Crystal & Symmetry & expt. & Method & Remark & B/G & Longitudinal elastic wave velocity (v$_{l}$) [km/s] & Transverse wave speed c$_{T}$ [km/s] & Debye-averaged speed of sound [km/s] & Debye temp. [K] & Amorphous limit of the lattice thermal conductivity [W/m-K] \\
\hline
Hf$_{5}$MoN$_{6}$ & C2/m, no. 12 & - & DFT-r2SCAN & metallic, and in good metals electrons carry most of the heat & 1.92 & 6.08 & 3.37 & 3.75 & 497 & 1.4 \\
CdO & P3m1, no. 156 & CdO (cubic, Fm-3m): Debye temperature = 415 K & DFT-r2SCAN & - & 6.57 & 4.44 & 1.58 & 1.79 & 211 & 0.66 \\
Sr$_{2}$Ir$_{2}$Zn$_{3}$Ga & Cm, no. 8 & - & DFT-r2SCAN & metallic, and in good metals electrons carry most of the heat & 2.24 & 3.35 & 1.77 & 1.98 & 213 & 0.50 \\
C$_{6}$H$_{16}$Cl$_{2}$GeP$_{2}$ & C2/c, no. 15 & - & r2SCAN+rVV10 & - & 1.97 & 3.62 & 1.99 & 2.22 & 302 & 0.88 \\
C$_{6}$H$_{12}$CoN$_{8}$O$_{8}$ & P-1, no. 2 & - & r2SCAN+rVV10 & - & 2.54 & 4.20 & 2.13 & 2.39 & 332 & 1.0 \\
MgZrPd2Sb2 & I-42d & - & DFT-r2SCAN & - & 2.25 & 4.80 & 2.54 & 2.84 & 305 & 0.72 \\
Sr$_{9}$Sn$_{3}$N$_{2}$ & P-3m1, no. 164 & - & DFT-r2SCAN & metallic, and in good metals electrons carry most of the heat & 1.43 & 3.87 & 2.33 & 2.57 & 243 & 0.48 \\
V7Al & R-3m & - & DFT-r2SCAN & metallic, and in good metals electrons carry most of the heat & 2.38 & 5.80 & 3.01 & 3.37 & 420 & 1.2 \\
Ba$_{4}$HfN$_{4}$ & P-1, no. 2 & - & DFT-r2SCAN & - & 2.80 & 3.63 & 1.78 & 2.00 & 212 & 0.50 \\
NiNbO4 & P2/c & - & r2SCAN+U & - & 2.84 & 6.76 & 3.31 & 3.72 & 508 & 1.6 \\
BiCuS & P1, no. 1 & - & DFT-r2SCAN & - & 3.05 & 2.75 & 1.31 & 1.48 & 152 & 0.36 \\
Hf4MnIr2 & R-3m & - & DFT-r2SCAN & metallic, and in good metals electrons carry most of the heat & 2.46 & 4.31 & 2.22 & 2.48 & 278 & 0.69 \\
VGa$_{3}$ & I4/mmm, no. 139 & - & DFT-r2SCAN & metallic, and in good metals electrons carry most of the heat & 1.42 & 5.80 & 3.50 & 3.87 & 473 & 1.2 \\
CaScMg & P4/nmm & - & DFT-r2SCAN & metallic, and in good metals electrons carry most of the heat & 1.38 & 5.52 & 3.35 & 3.70 & 357 & 0.71 \\
HfTiPd$_{2}$Cu$_{2}$In$_{2}$ & P-4m2, no. 115 & - & DFT-r2SCAN & metallic, and in good metals electrons carry most of the heat & 3.60 & 4.45 & 2.01 & 2.26 & 266 & 0.73 \\
Sr2Mn3Sb2O2 & I4/mmm & - & DFT-r2SCAN & metallic, and in good metals electrons carry most of the heat & 1.47 & 4.48 & 2.67 & 2.96 & 325 & 0.74 \\
Sc$_{4}$Ir$_{2}$Pd & R-3m, no. 166 & - & DFT-r2SCAN & metallic, and in good metals electrons carry most of the heat & 2.55 & 4.81 & 2.44 & 2.73 & 306 & 0.76 \\
ScCu$_{2}$Zn$_{2}$Ga$_{2}$ & C2/m, no. 12 & - & DFT-r2SCAN & metallic, and in good metals electrons carry most of the heat & 3.11 & 4.44 & 2.11 & 2.37 & 285 & 0.79 \\
Pt$_{3}$Ge$_{2}$ & Pnma, no. 62 & - & DFT-r2SCAN & metallic, and in good metals electrons carry most of the heat & 3.31 & 4.16 & 1.93 & 2.17 & 256 & 0.70 \\
Ca$_{3}$N & P6$_{3}$/mcm, no. 193 & - & r2SCAN+rVV10 & metallic, and in good metals electrons carry most of the heat & 1.93 & 4.93 & 2.73 & 3.04 & 294 & 0.61 \\
NdMgNi$_{4}$H$_{4}$ & Pmn2$_{1}$, no. 31 & - & DFT-r2SCAN & metallic, and in good metals electrons carry most of the heat & 2.29 & 5.28 & 2.78 & 3.11 & 429 & 1.3 \\
Sr$_{5}$Ag$_{2}$Bi$_{5}$ & C2/m, no. 12 & - & r2SCAN+rVV10 & metallic, and in good metals electrons carry most of the heat & 1.89 & 3.01 & 1.68 & 1.87 & 173 & 0.35 \\
ZrTi$_{2}$CuN & P4/mmm, no. 123 & - & DFT-r2SCAN & metallic, and in good metals electrons carry most of the heat & 1.95 & 6.87 & 3.79 & 4.23 & 514 & 1.3 \\
Cu$_{5}$Ge$_{2}$ & R-3m, no. 166 & - & DFT-r2SCAN & metallic, and in good metals electrons carry most of the heat & 6.67 & 4.29 & 1.52 & 1.73 & 216 & 0.72 \\